compound & symmetry & system & method & remark & result \\
\hline
Sr2(O2)F2 & C2/m & (001) surface, ending in F over Sr, from the bulk band edges & HSE06 & - & electron affinity (EA) 0.68 eV \\
2H-GaAgO$_2$ & - & (10-10) surface, AgO$_2$ termination above 2 Ga & r2SCAN & - & outward displacement of the outermost Ag atoms relative to the slab centre 0.04 Å; outward displacement of the outermost O atoms relative to the slab centre -0.02 Å \\
Si2N2O & Cmc21 & B on Si's site next to a vacancy of N & HSE06 & B_Si–v_N(+2) can rearrange into a lower defect; B_Si–v_N can rearrange into a lower defect; shallow levels aren't counted & maximum stable charge 2 e \\
orthorhombic Zr$_2$ScN$_2$ & Immm, no. 71 & (001) surface, a half layer of Sc termination above N & r2SCAN & - & WF 2.68 eV \\
Ga4AlSb5 & R3m & - & r2SCAN+rVV10 with HSE06 band edges & - & p-type limit of E$_F$ − E$_V$ -0.79 eV; n-type pinning energy below the conduction band minimum -0.15 eV \\
cubic SnPb$_3$Te$_4$ & Pm-3m, no. 221 & (110) surface, a half layer of Pb$_2$Te$_2$ termination above PbSnTe$_2$, from the bulk band edges & r2SCAN+rVV10 & - & ionization potential 3.95 eV \\
hawleyite (CdS) & - & S-site vacancy ($\mathrm{V_{S}}$) & r2SCAN with HSE06 band edges & - & (2+/0) charge transition level above the VBM 1.30 eV; (2+/0) charge transition level below the CBM 0.81 eV \\
Nb2O3 & C2/c & (001) surface, ending in Nb over 3 O & r2SCAN & - & outward displacement of the outermost Nb atoms relative to the slab centre -0.43 Å \\